First-principles data

bare Cu(111), RuO4 adsorbed on a full inhibitor layer of acetic acid (bound by AcOH → C2H3O2* + ½ H2; 6.7 per nm²), less one molecule per cell,, 1.48 nm² cell; r2SCAN+rVV10 (remark: the inhibitors move aside, over an unknown barrier); shortest distance from the molecule's O to the surface's Cu 1.93 Å; height of the precursor Ru atom above the topmost heavy atom of the undisturbed layer -1.1 Å; Bader net charge of the adsorbate -1.31 e